Simulation summary

Compound	Space group	System	Theory	Remark	Result	lab value
cubic TaC	Fm-3m	N bound to the C vacancy, N at a site neighboring 6 Ta	RPBE on rescaled r2SCAN geometries	not checked against measurements	ZPE-uncorrected E_bind(N_i–vacancy) with attraction taken as positive 4.89 eV; E_b(N–vacancy) for interstitial N (positive = bound, incl. r²SCAN ZPE) 4.95 eV	-
Si(100)-(2×1) with two H atoms per dimer, one at each end	-	surface Si atom (bonded to 3 Si, and to Al of the adsorbate; 0.1 Å above the adsorbate-free surface's top heavy atom) beside reacted Al(NMe2)3 (turned into C6H19AlN3 (with H from the slab, on Si)), θ = 0.85 nm⁻²	r2SCAN on r2SCAN+rVV10 geometries	other products may be lower	ground-state QTAIM charge of Si -0.34 e; QTAIM charge of Si in the presence of the core hole, including the hole's charge -1.48 e	-
first intermediate in the aqueous cleavage of the Ge-O bond of Ge(OH)2F-OSiH3 (a cluster model of SiGe's oxide) by H3PO4	-	3 further explicit waters, etchant at 1 mol/L, associative path; at this point: adduct	ωB97M-V/SMD//B3LYP-D4	-	Ge-O Wiberg bond order (bond to the leaving group) 0.66; intrinsic atomic orbital (IAO) charge on the Ge center 1.78 e; intrinsic atomic orbital (IAO) charge of the departing oxygen -0.96 e	-
pseudomorphic In0.5Al0.5As on In0.5Ga0.5As(001)	-	In atom (bonded to 4 As at 2.62 Å; 0.7 Å into the In0.5Al0.5As from the interface) in a stack	hybrid DFT (HSE06)	one small model of the interface; the alloy is an ordered stand-in	net charge on In from ground-state IAO population analysis 0.25 e	-
gas-phase reaction e + SeS → S⁺ + Se + 2e	-	-	r2SCAN-D4//ωB97X-D3(BJ)	not checked against measurements	thermodynamic energy threshold E_thr at 0 K 14.51 eV	-
thermal-mode ALD of NiSi2, step 1 Ni(CO)4, step 2 SiH2Cl2, on the Si-terminated NiSi2(111) growth surface	-	doses: 10 Pa for 2 s then 100 Pa for 10 s, with 5 s purges	a mean-field microkinetic model on rev-vdW-DF2 (worse than guessing on published processes)	this model missed its lab check; growth from the precursor alone may be false; the model has no sink for the precursor's carbon, so any that stays limits growth; saturation is unsure, as dense layers rebuild the surface; no growth of NiSi2, with solid SiO2 favoured; that may be false, as this functional puts deposition too far uphill	net Ni deposition per ALD cycle at 100 °C 0.00 atoms/nm²; net Si deposition per ALD cycle at 100 °C 0.00 atoms/nm²	-
elementary step *Al(CH3)3 + *RhCl(CO)2 → *Al(CH3)3Cl + *Rh(CO)2 on the Rh(111) surface	-	-	harmonic transition-state theory on optB88-vdW//rev-vdW-DF2	the same calculation in rev-vdW-DF2 missed its lab check on barriers; a pose with a barely broken bond is lower; only an estimate, as no saddle converged	log₁₀(k_−1/s⁻¹), reverse step, per site with θ = 1 for each reacting adsorbate, T = 300 °C 11.9	-
Mn_2/ML-MoS2 (ML = monolayer)	-	best structure from the search, no reaction with the substrate	DFT-PBEsol	the same calculation in r2SCAN+rVV10 missed its lab check; rests on an intact structure that is metastable against reacting with the surface	E_b = [n E_adatom/slab − E_cluster/slab − (n − 1) E_slab]/n 0.67 eV; detachment energy of one atom to an isolated adatom 1.34 eV; cluster binding energy per atom with respect to atoms in vacuum (> 0 if bound) 2.05 eV	-
the reaction SiH* → H* + Si* on Si-terminated HfSi(210) (axes b < c < a)	-	-	harmonic transition-state theory on r2SCAN+rVV10//rev-vdW-DF2	the same calculation in rev-vdW-DF2 missed its lab check on barriers	log10 k_f(200 °C) in s⁻¹ 10.7; log10 k_f(300 °C) in s⁻¹ 11.1; log10 k_f(400 °C) in s⁻¹ 11.5; log₁₀(k_−1/s⁻¹), reverse step, per site with θ = 1 for each reacting adsorbate, T = 300 °C 9.4	-
amorphous 1:1:2 indium-gallium-zinc oxide	-	In atom (with a share of the trapped electrons; neighbours O at 2.10, 2.14, 2.20 and 2.43 Å; nearest metal Zn at 2.76 Å; 3.35 Å from the defect) at an O vacancy holding one H (charge -1; as H on metal; the missing O was bonded to 1 In, 1 Ga and 2 Zn; nearest metals Zn at 1.9 Å, Zn at 1.9 Å, In at 2.5 Å, Ga at 2.9 Å and In at 3.4 Å)	HSE06 ΔSCF on r2SCAN geometries	not checked against measurements; a learned potential made the glass; it may ionize in a larger cell; metals trap two of the electrons, and in HSE06 such forms are almost never as stable as charge +1; includes a lasting rearrangement of the glass; without the cell's charged background, about 0.2 eV higher per unit of positive charge	In 3d XPS binding energy shift vs. the mean over In atoms in the defect-free film -0.62 eV	-
gaseous Al(C5Me5)Me2	-	name: dimethyl(pentamethylcyclopentadienyl)aluminium	PBE0-D3(BJ)//ωB97X-D3(BJ)	not checked against measurements; the ion is at best metastable	adiabatic electron affinity (AEA) for forming the rearranged anion -0.13 eV; anion VDE (rearranged anion structure) 1.00 eV	-
WCl6	R-3	-	optB88-vdW//rev-vdW-DF2	not checked against measurements; has imaginary modes	E_form -1.12 eV atom⁻¹	formation enthalpy -0.8921 eV/atom (298 K)
dissociative electron attachment to gas-phase RhH(CO)3 producing RhH(CO)2⁻ and CO	-	-	ωB97M-V//ωB97X-D3(BJ)	not checked against measurements	thermodynamic energy threshold E_thr at 0 K 0.32 eV	-
low-density amorphous structure of InGaZnO4 at 4.75 grams per cubic centimetre	-	H that isn't a hydroxyl's at an O vacancy holding one H (charge 0; with one electron trapped on metals)	HSE06 on r2SCAN geometries	not checked against measurements; a learned potential made the glass; such forms are almost never the stable ones; some sites may ionize in a larger cell	site-averaged isotropic hyperfine constant of ¹H (12 sites) 26 MHz; A_iso(¹H) (min. of 12 sites) 2 MHz; isotropic part of the ¹H hyperfine tensor (highest value among 12 sites) 103 MHz; 1σ(A_iso) for ¹H over 12 sites 34 MHz; isotropic ¹H hyperfine coupling (mean over the 4 sites where it's bonded to 1 Ga and 1 Zn) 9 MHz; isotropic ¹H hyperfine coupling (mean over the 4 sites where it's bonded to 1 In and 1 Ga) 30 MHz	-
the gas-phase ion-pair formation e⁻ + WH2F2 → WH2F⁺ + F⁻ + e⁻	-	-	CCSD(T)//ωB97X-D3(BJ)	not checked against measurements; a ground state's spin is unsure	thermodynamic energy threshold E_thr at 0 K 10.94 eV	-
As2Se3	C2/m	interstitial C	hybrid DFT (HSE06)	a lower state may be missing; a charge may not be stable; this method missed its lab check	most positive stable charge state 4 e	-
gas-phase reaction ZnMe(NHEt) → ZnMe(NH2) + C2H4	-	-	ωB97M-V//PBE0-D3(BJ)	not checked against measurements	reaction enthalpy change, ΔH_rxn (298 K) 59.7 kJ/mol; Gibbs free energy change of the reaction at 298 K and 1 bar 15 kJ/mol; Gibbs free energy change of the reaction at 500 K and 1 bar -18 kJ/mol; Gibbs free energy change of the reaction at 700 K and 1 bar -50 kJ/mol	-
the reaction Si3H8* → SiH3SiHSiH3* + H* on Ni-terminated δ-Ni2Si(100) (axes b < a < c)	-	-	harmonic transition-state theory on RPBE//rev-vdW-DF2	the barrier may be too low, as DFT didn't follow the whole path; it probably has a faster way to split	log₁₀ of the surface reaction probability per collision from the gas phase at 300 °C 0.0	-
gaseous pyrimidine	-	-	ωB97X-D3(BJ)	-	internuclear distance of the C–H bond 1.087 Å; carbon–carbon bond length 1.386 Å; internuclear distance of the C–N bond 1.332 Å	-
amorphous 1:3:6 indium-gallium-zinc oxide	-	Zn atom (bonded to 3 O; to 4 O without the defect; 2.01 Å from the defect) at an O vacancy (charge 0; the missing O was bonded to 1 Ga and 3 Zn; nearest metals Zn at 1.4 Å, Zn at 1.6 Å, Zn at 2.0 Å, Ga at 2.5 Å and Zn at 2.9 Å)	DFT (r2SCAN)	such values missed their lab check; a learned potential made the glass	⁶⁷Zn NQCC (C_Q) -11.1 MHz; quadrupolar asymmetry parameter η_Q 0.72	-
pristine molybdenum (110) substrate	-	Si atom (bonded to 3 C and Cl) of intact adsorbed SiMe3Cl, θ = 0.89 nm⁻²	r2SCAN ΔSCF on r2SCAN+rVV10 geometries	its lab check passed, but had no case like this; at best metastable, as a reacted form is lower	Si 2p3/2 XPS peak position on a Fermi-referenced binding-energy scale calibrated with one measured line 101.57 eV	-
the reaction Ti(N(CH3)2)Cl* → Ti(N(CH3)2)* + Cl* on Si-terminated C54-TiSi2(111)	-	-	harmonic transition-state theory on rev-vdW-DF2	this method missed its lab check on barriers	log10 k_f(200 °C) in s⁻¹ 5.4; log10 k_f(300 °C) in s⁻¹ 6.9; log10 k_f(400 °C) in s⁻¹ 7.9; log₁₀(k_−1/s⁻¹), reverse step, per site with θ = 1 for each reacting adsorbate, T = 300 °C 11.1	-
hydroxylated m-ZrO2(-111) surface (4.5 bridging OH/nm²)	-	reaction MoCl5 → MoCl4* + Cl* at a full inhibitor layer of (dimethylamino)trimethylsilane (bound by SiMe3(NMe2) + H* → SiC3H9* + C2H7N; 3.0 per nm²), simulation cell cross-section 1.33 nm²	r2SCAN+rVV10	not checked against measurements; from a constrained structure, not a true saddle; the top may be a constrained point on the way into the layer	ΔE‡ relative to the separated reactants 0.59 eV; inhibitor-induced shift in transition-state energy (inhibited minus uninhibited surface, each at its best site) 3.53 eV	-
cubic Tl	Fm-3m	r2SCAN-relaxed structure	hybrid DFT (HSE06)	the lattice has imaginary phonons at 295 K in one or more functionals	average Fermi velocity 14.6 ×10⁵ m/s	-
[Ni(OH)4]2- in aqueous media	-	distorted tetrahedral, triplet	ωB97M-V/SMD//B3LYP-D4 with no outer waters	-	HOMO energy -8.467 eV; lowest unoccupied molecular orbital (LUMO) energy (state may be diffuse) 0.960 eV; solvation energy ΔE_solv in implicit solvent -965.2 kJ/mol; total dipole moment (COM origin) 4.89 D	-
gas-phase reaction RuCpEt(CO)2 + SiH4 → RuCpH(CO)2 + SiH3Et	-	-	CCSD(T)//ωB97M-V	not checked against measurements; oxidative addition wasn't searched	enthalpy of activation at 298 K (one step, relative to separated reactants) 312.5 kJ/mol	-
oxygen vacancy in amorphous indium–zinc oxide (In:Zn atomic ratio 1:1)	-	independent structural model 4 with 162 atoms	HISS + transition-state theory with r2SCAN prefactors	a learned potential made the glass; not checked against measurements; the highest saddle's energy is only estimated	diffusion activation energy of the defect (charge state +2, 100–400 °C) 1.65 eV; log10 of the diffusion pre-exponential factor D_0 in cm²/s, charge state +2, 100 to 400 °C -1.1	-
transition state of the gas-phase reaction Hf(CH3)2Cp2 + SiH(OSiH3)3 → Hf(Si(OSiH3)3)(CH3)2Cp + CpH	-	singlet path; second reactant: a molecular model of a hydride; surface modeled: silica	ωB97X-D3(BJ)	-	magnitude of the imaginary wavenumber 56 1/cm; r_Hf–H (extra reactant–reactant bond) 2.18 Å; Mayer bond index of the additional Hf–H bond joining the two reactants 0.14; q_Hirshfeld (first reactant fragment) 0.21 e	-
CH2C(O)O* + O* -> CHC(O)O* + OH* on Ir (111)	-	-	rev-vdW-DF2	this method missed its lab check	E_TS − E_IS, with the reactants adsorbed separately as the initial state 1.53 eV	-
β-Si3N4	P63/m	As_{N}, N(6h) site, q = 0, As relaxed off-center, defect concentration 1×10²⁰ cm⁻³	PBEsol (partly with r2SCAN force constants) + T-matrix and Boltzmann transport	the same calculation in r2SCAN missed its lab check; this method makes the pure crystal's conductivity far too high	mode-averaged phonon-defect scattering rate at 2 THz with only the interatomic force constants (IFCs) perturbed 0.81 ns⁻¹; mode-averaged phonon-defect scattering rate at 3 THz with only the interatomic force constants (IFCs) perturbed 9.5 ns⁻¹; mode-averaged phonon-defect scattering rate at 4 THz with only the interatomic force constants (IFCs) perturbed 18 ns⁻¹; mode-averaged phonon-defect scattering rate at 6 THz with only the interatomic force constants (IFCs) perturbed 130 ns⁻¹; mode-averaged phonon-defect scattering rate at 8 THz with only the interatomic force constants (IFCs) perturbed 130 ns⁻¹; mode-averaged phonon-defect scattering rate at 12 THz with only the interatomic force constants (IFCs) perturbed 110 ns⁻¹	-
reaction Al(CH3CH(CH2)CH3)* + H* → Al* + CH3CH(CH3)CH3* on Al-terminated γ-TiAl(110)	-	-	r2SCAN+rVV10//rev-vdW-DF2	this method puts whole depositions too far uphill; the slab's lower magnetic state isn't used	reaction energy relative to isolated adsorbed species, without coadsorbate interactions 1.04 eV	-
parallel bilayer of HfSe2 on ZrSe2 in AbC CaB stacking	-	site letters run upward, cations lowercase and anions uppercase, layers constrained to equal in-plane lattice constants	optB86b-vdW	not checked against measurements	Δφ (electrostatic potential in vacuum, above minus below) 50.0 mV	-